Computed values

Y3Ru2Hg (P4/mmm) by r2SCAN+rVV10 => modulus of rigidity 40 GPa, Young's modulus E 106 GPa